DFT results

Task: estimate the r²SCAN result for Hf3ZrCo (Cmmm).
Answer: density of states at the Fermi level 1.01 per eV per atom

Q: What does r2SCAN+U give for V3O7 (I4/mmm)?
A: The shear modulus G is 67.7 GPa, the Young's modulus (Y) is 179 GPa, the lateral contraction ratio ν is 0.33, the density is 3.78 g/cc, the bulk modulus B is 164 GPa and the universal anisotropy index A^U is 0.35.
When V3O7 (C2/c) is measured, the density is 3.46 g/cm³ (single crystal, macroscopic density).

Q: What does r²SCAN give for CeCd11 (Pm-3m)?
A: The μ_0M_s is 0.047 T and the spin polarization at the Fermi level is 4 %.

Q: What does r²SCAN give for Sr6CdZr(BO3)6 (R-3)?
A: The Cd 4d orbital occupancy per atom is 10, the occupied Cd 4d band centre relative to the VBM is -5.98 eV, the Zr 4d orbital occupancy per atom is 1.8, the occupied Zr 4d band centre relative to the VBM is -4.02 eV, the B 2p orbital occupancy per atom is 1.0 and the occupied B 2p band centre relative to the VBM is -4.04 eV.